Calculated properties

According to RPBE//rev-vdW-DF2, the reaction HMe-amd* → Me-amd* + H* on Al/Ni-terminated NiAl(110) (HMe-amd: N,N'-dimethylacetamidine, Me-amd: N,N'-dimethylacetamidinate) has an ETS − E(gas-phase reactant) of 0.46 eV. At the r2SCAN+rVV10//rev-vdW-DF2 level, Al(CH3CH(CH2)CH3)2Cl* → Al(CH3CH(CH2)CH3)Cl* + CH3CH(CH2)CH3* on the Al/Ir-terminated IrAl(110) surface (remark: the same calculation in rev-vdW-DF2 missed its lab check) shows an ETS − E(gas-phase reactant) of -2.03 eV. According to optB88-vdW//rev-vdW-DF2, the reaction Si3H8* → SiH3SiH2* + SiH3* on Mo/Si-terminated tetragonal MoSi2(110) (remark: the same calculation in rev-vdW-DF2 missed its lab check; it probably has a faster way to split) has an ETS − E(gas-phase reactant) of -2.75 eV. At the optB88-vdW//rev-vdW-DF2 level, the reaction SiH3CH3* → SiH2CH3* + H* on Si-terminated TaSi2(10-12) (remark: the same calculation in rev-vdW-DF2 missed its lab check; a reactant or product has no intact minimum) shows an ETS − E(gas-phase reactant) of -0.59 eV.